First-principles data

PBEsol ΔSCF on r²SCAN+rVV10 geometries predicts that a C atom (bonded to H, O and C) of intact adsorbed benzaldehyde on hydroxylated monoclinic HfO2(-111), with 2.3 terminal OH and 2.3 bridging OH per nm² (coverage 0.76 per nm²) (remark: its lab check passed, but had no case like this; less sure, as electrons probably drifted into a level that the hole pulls down) has a core-level C 1s binding energy (from the vacuum level of the adsorbate-free surface, calibrated to one measured line) of 292.86 eV. HSE06 ΔSCF on r²SCAN+rVV10 geometries predicts that a C atom (in CH3AlCl; bonded to 3 H and Al) of reacted AlMe2Cl (split into CH3AlCl (on Ge) and CH3 (on Ge)) on bare Ge(100) in the p(2×2) buckled-dimer reconstruction (coverage 0.78 per nm²) (remark: its lab check passed, but had no case like this; other products may be lower) has a core-level C 1s binding energy (from the vacuum level of the adsorbate-free surface, calibrated to one measured line) of 287.74 eV. PBEsol ΔSCF on r²SCAN+rVV10 geometries predicts that a C atom (in a molecule with no bond to the surface; bonded to H, 2 C and Ru; one of 8 alike) of intact adsorbed Ru(EtCp)2 on amorphous InGaZnO4 with 6.9 OH groups/nm² (coverage 0.86 per nm²) (remark: its lab check passed, but had no case like this; one small patch, and a learned potential made the glass; the surface is metastable, as it has a lower form) has a core-level C 1s binding energy (from the vacuum level of the adsorbate-free surface, calibrated to one measured line) of 289.29 eV. PBEsol ΔSCF on r²SCAN+rVV10 geometries gives a C atom (bonded to 3 H and Si; one of 3 alike) of intact adsorbed SiMe3(NMe2) on pristine RuAl(110) (coverage 1.00 per nm²) (remark: its lab check passed, but had no case like this; the hole is probably overscreened in this small cell; a charge-transfer final state, so the main line may lie higher) a core-level C 1s binding energy (from the Fermi level, calibrated to one measured line) of 285.10 eV. PBEsol ΔSCF on r²SCAN+rVV10 geometries gives a C atom (bonded to 2 H, C and Al; C-C 1.53 Å, C-Al 1.99 Å; one of 2 alike) of intact adsorbed AlEt3 on bare Si(100) in the p(2×2) buckled-dimer reconstruction (coverage 0.85 per nm²) (remark: its lab check passed, but had no case like this; at best metastable, as a reacted form is lower) a core-level C 1s binding energy (from the vacuum level of the adsorbate-free surface, calibrated to one measured line) of 288.03 eV. r²SCAN ΔSCF on r²SCAN+rVV10 geometries gives a C atom (in C8H11O2Si; bonded to 3 H and O; one of 2 alike) of the adsorbed product of the step O-H* + SiPh(OMe)3 → O-SiPh(OMe)2* + MeOH on α-cristobalite SiO2(101) with 4.9 single silanols per nm² (coverage 0.61 per nm²) (remark: its lab check passed, but had no case like this; the product may have lower forms) a core-level C 1s binding energy (from the vacuum level of the adsorbate-free surface, calibrated to one measured line) of 292.20 eV. HSE06 ΔSCF on r²SCAN+rVV10 geometries predicts that a C atom (in C12H33HfN4; bonded to 2 H, N and C; C-N 1.48 Å, C-C 1.52 Å) of reacted Hf(NEtMe)4 (turned into C12H33HfN4 (with H from the slab, on O)) on amorphous Al2O3 with 7.2 OH groups/nm² (coverage 0.45 per nm²) (remark: its lab check passed, but had no case like this; one small patch, and a learned potential made the glass; the surface is metastable, as it has a lower form; other products may be lower) has a core-level C 1s binding energy (from the vacuum level of the adsorbate-free surface, calibrated to one measured line) of 291.34 eV. HSE06 ΔSCF on r²SCAN+rVV10 geometries gives a C atom (in C6H6N; bonded to H and 2 C; one of 4 alike) of the adsorbed product of the step OH* + aniline → NHPh* + H2O on hydroxylated (-111) face of monoclinic-phase ZrO2 bearing 4.5 bridging OH groups per square nanometer (coverage 0.75 per nm²) (remark: its lab check passed, but had no case like this; the product may have lower forms) a core-level C 1s binding energy (from the vacuum level of the adsorbate-free surface, calibrated to one measured line) of 288.82 eV.